{"compound": "PdAuSn4", "space_group": "P4/mmm, #123", "system": "Ga_Sn, 1 in 16", "method": "HSE", "remark": "doubtful: it includes the strain energy of another functional's geometry", "ΔE_sub [eV]": -0.15}
{"compound": "ZnGa4GeN6", "space_group": "Cm, #8", "system": "Sn_Ga (site 1 of 2), 1 in 12", "method": "HSE", "remark": "doubtful: it includes the strain energy of another functional's geometry", "ΔE_sub [eV]": 3.41}
{"compound": "BaAg2Zn2", "space_group": "I4/mmm, #139", "system": "Hg_Zn, 1 in 10", "method": "SCAN+rVV10", "remark": "doubtful: it includes the strain energy of another functional's geometry", "ΔE_sub [eV]": -0.55}
{"compound": "MgSc2SnO6", "space_group": "R3, #146", "system": "Cu_Mg, 1 in 4", "method": "r²SCAN", "ΔE_sub [eV]": 5.41}
{"compound": "Ba5Pt2In", "space_group": "Fmmm, #69", "system": "Ge_In, 1 in 4", "method": "r²SCAN", "ΔE_sub [eV]": -0.24}
{"compound": "Zr4FeNi", "space_group": "I422, #97", "system": "Co_Ni, 1 in 4", "method": "r2SCAN+rVV10", "ΔE_sub [eV]": 0.26}
{"compound": "Pt5GaBi", "space_group": "P4/mmm, #123", "system": "Sb_Bi, 1 in 4", "method": "PET-OMat-S (machine-learned potential)", "ΔE_sub [eV]": -0.72}
{"compound": "IrRh3", "space_group": "I4/mmm, #139", "system": "Au_Rh (site 1 of 2), 1 in 24", "method": "r2SCAN+rVV10", "remark": "doubtful", "ΔE_sub [eV]": 0.75}
{"compound": "La2Ni4AlP3", "space_group": "P-4m2, #115", "system": "Hg_Al, 1 in 4", "method": "HSE", "ΔE_sub [eV]": 1.71}
{"compound": "AuCu5Sn6", "space_group": "R-3", "system": "As substituting for Sn, 1 in 12", "method": "HSE", "ΔE_sub [eV]": 0.31}
{"compound": "Hf2GaAs3", "space_group": "P-4m2", "system": "Hg substituting for Ga, 1 in 8", "method": "r2SCAN+SOC", "remark": "doubtful: it includes the strain energy of another functional's geometry", "ΔE_sub [eV]": 0.97}
{"compound": "MnPd14Cu", "space_group": "P4/mmm, #123", "system": "Pt_Pd (site 4 of 5), 1 in 28", "method": "LDA", "remark": "doubtful: it includes the strain energy of another functional's geometry", "ΔE_sub [eV]": -0.18}
{"compound": "tetragonal scheelite BiVO4", "space_group": "I41/a, #88", "system": "Hf_V, 1 in 4", "method": "rev-vdW-DF2", "remark": "doubtful: it includes the strain energy of another functional's geometry", "ΔE_sub [eV]": -0.87}
{"compound": "Mg2TiIr5B2", "space_group": "P4/mbm, #127", "system": "Ta_Ti, 1 in 4", "method": "BEEF-vdW", "remark": "doubtful: it includes the strain energy of another functional's geometry", "ΔE_sub [eV]": 0.66}
{"compound": "Nb5CrCN5", "space_group": "Pm, #6", "system": "Ti_Nb (site 2 of 5), 1 in 10", "method": "SevenNet-0 (machine-learned potential)", "remark": "not the ground state", "ΔE_sub [eV]": -1.18}
{"compound": "MgNi2O4", "space_group": "I41/amd", "system": "Ca substituting for Mg, 1 in 4", "method": "GGA-PBEsol", "ΔE_sub [eV]": -0.27}
{"compound": "Ba2GaNbO6", "space_group": "P4/mmm, #123", "system": "F_O (next to 1 Ga and 1 Nb), 1 in 24", "method": "HSE", "remark": "doubtful: it includes the strain energy of another functional's geometry", "ΔE_sub [eV]": -0.88}
{"compound": "Sc2Ir3Rh3B4", "space_group": "P2/m", "system": "Pt substituting for Rh (site 1 of 3), 1 in 6", "method": "GGA-PBEsol", "ΔE_sub [eV]": 0.14}
{"compound": "Mg4Pt2PdAu", "space_group": "R-3m, #166", "system": "Cu_Pt, 1 in 8", "method": "r2SCAN-L", "remark": "doubtful: it includes the strain energy of another functional's geometry", "ΔE_sub [eV]": 1.60}
{"compound": "Na10SrSn12", "space_group": "I-43m, #217", "system": "Mg_Na (4-fold site), 1 in 20", "method": "BEEF-vdW", "remark": "doubtful: it includes the strain energy of another functional's geometry", "ΔE_sub [eV]": 0.77}
{"compound": "AsSe2", "space_group": "C2/m, #12", "system": "P_Se (site 3 of 4), 1 in 24", "method": "LDA", "ΔE_sub [eV]": 0.63}
{"compound": "Cd3HgSe4", "space_group": "Pmn21, #31", "system": "S_Se (site 1 of 3), 1 in 16", "method": "optPBE-vdW", "remark": "doubtful: it includes the strain energy of another functional's geometry", "ΔE_sub [eV]": -0.19}
{"compound": "ZrPdGe", "space_group": "Pnma", "system": "Al substituting for Ge, 1 in 8", "method": "HSE", "ΔE_sub [eV]": 0.77}
{"compound": "Sr2CaAu", "space_group": "Cmcm, #63", "system": "Y_Ca, 1 in 6", "method": "vdW-DF-cx", "ΔE_sub [eV]": 0.44}